{"compound": "(110) YNb2Ru3 surface", "space_group": "#123", "system": "4.4 Å thick film", "method": "HSE12", "remark": "doubtful", "WF [eV]": 4.0}